diamond (carbon), Sn_C-V_C complex, charge 0, spin 1, about D3d symmetry, nucleus: C with 3 C at 1.51 Å and 1 Sn at 2.09 Å, with the most spin, mean of 6 alike / HSE06 / isotropic ¹³C hyperfine coupling a: 40.2 MHz / axial ¹³C hyperfine coupling b (A∥ = a + 2b): 14.7 MHz / net spin on the atom (in its Voronoi cell): 0.247 electrons / net s spin on the atom (in its PAW sphere): 0.016 electrons / net p spin on the atom (in its PAW sphere): 0.160 electrons